DFT results

When CrB2 [R-3m] (+2.4% biaxial strain in the (10-10) plane) is calculated with PBEsol+DMFT, the largest long-lived d-shell local moment in the paramagnetic state is 0.190 Bohr magnetons, the largest instantaneous d-shell magnetic moment is 1.887 Bohr magnetons and the quasi-particle mass in units of the bare band mass is 1.237.